DFT results

| compound | symmetry | theory | result |
|---|---|---|---|
| CoCeGe3 | I4mm, tetragonal | r2SCAN meta-GGA | field gradient Vzz (Co) -2.66 ×10²¹ V/m²; field gradient's asymmetry (Co) 0.02; quadrupole coupling size (Co) 27.0 MHz; highest NQR line (Co) 5.79 MHz |
| NH4CuPO4·H2O | Pmn2_1, orthorhombic | r2SCAN+SOC | spin magnetisation 0.10 T |